Calculated properties

We ran r2SCAN+rVV10 on a 5-layer stack of BN in Ab Bc Cb Ac Ca stacking (sites labeled bottom to top, uppercase for anions and lowercase for cations) (remark: not checked against measurements) and found that its conduction band minimum relative to the vacuum above (at M) is -1.368 eV, its share of the conduction band minimum on layer 1 from the bottom is 8 %, its share of the conduction band minimum on layer 2 from the bottom is 36 %, its share of the conduction band minimum on layer 3 from the bottom is 38 %, its share of the conduction band minimum on layer 4 from the bottom is 15 % and its share of the conduction band minimum on layer 5 from the bottom is 2 %.
We ran r2SCAN+rVV10 on Ti(OiPr)4 adsorbed on bare Mo(110) (non-dissociative adsorption, θ = 0.65 nm⁻²) and found that its net Bader charge on the adsorbate is -0.69 e and its work function change on adsorption is -1.64 eV.
When an In atom (neighbours O at 2.07, 2.12, 2.16, 2.26, 2.29 and 2.52 Å; nearest metal Ga at 2.90 Å; 4.47 Å from the defect) at an O vacancy (charge +1; the missing O was bonded to 3 Ga; nearest metals Ga at 1.6 Å, Ga at 1.8 Å, Ga at 2.1 Å, Ga at 3.2 Å and Ga at 3.9 Å) in amorphous oxide of In and Ga in the atomic ratio 1:5 is calculated with LAK on r2SCAN geometries (remark: not checked against measurements; a learned potential made the glass; the isotropic part lacks core polarization; this form is never the stable one in HSE06), the isotropic ¹¹⁵In hyperfine coupling is 35.6 MHz, the principal ¹¹⁵In hyperfine value (smallest in size) is 33.5 MHz, the principal ¹¹⁵In hyperfine value (middle in size) is 34.2 MHz and the principal ¹¹⁵In hyperfine value (largest in size) is 39.2 MHz.
We ran HSE06 (relaxed in HSE06) on fluorine incorporated in place of oxygen in an amorphous oxide of In, Ga and Zn in the atomic ratio 10:1:1 (O site originally coordinated by Ga (1.84 Å) and two In (2.04 and 2.14 Å)) (remark: a learned potential made the glass; not checked against measurements; one site in one model; includes a lasting rearrangement of the glass) and found that its transition level below conduction band (+1/-1) is -0.75 eV.
We ran scalar-relativistic r2SCAN on an isolated pair of neutral S and Co atoms (lowest electronic state found) and found that its highest occupied orbital energy (0.2 Å apart) is -4.07 eV, its highest occupied orbital energy (0.25 Å apart) is -4.03 eV, its highest occupied orbital energy (0.3 Å apart) is -3.38 eV, its highest occupied orbital energy (0.35 Å apart) is -1.78 eV, its highest occupied orbital energy (0.4 Å apart) is -4.24 eV and its highest occupied orbital energy (0.45 Å apart) is -5.28 eV.
We ran HSE06 on a F_O-C_O pair in ordered Hf0.5Zr0.5O2 (space group No. 7) (ordered alloy, lowest-energy configuration for each charge state) (remark: not checked against measurements) and found that its transition level above valence band (-1/-2) is 5.53 eV, its pressure coefficient of the transition level's height above the valence band (-1/-2) is 19 meV/GPa and its pressure coefficient of the transition level's depth below the conduction band (-1/-2) is -8 meV/GPa.
We ran LC-ωPBE-D3(BJ)/SMD//B3LYP-D4 with no outer waters on the aqueous equilibrium [Ge(OH)5]⁻ + C6H8O7 ⇌ [Ge(C6H5O7)(OH)2(H2O)]⁻ + 2 H2O (ligand, in any protonation state: citrate) (remark: not checked against measurements, and ωB97M-V/SMD's mean absolute error on binding constants is 8.1 log units) and found that its log10 of the equilibrium constant at 25 °C is 13.7.
When an Y_Hf-C_O pair in monoclinic HfO2 (space group No. 14) (C1-symmetric defect at the 3-fold O site, q = 0) is calculated with RPBE at r2SCAN's lattice, the bond length C-O (at the defect) is 1.478 Å.